DFT results

* interstitial H near the interface of pseudomorphic Si₀.₅Ge₀.₅ on Si(001), in the Si₀.₅Ge₀.₅, 8.1 Å from interface 1, relaxed at charge +1 with bonds to 1 Ge + 1 Si and at charge -1 with bonds to 1 Si: HSE06 (remark: one site in one model; shallow levels aren't counted) stable charge state at the VBM of Si₀.₅Ge₀.₅ 1 e, stable charge state at the CBM of Si₀.₅Ge₀.₅ -1 e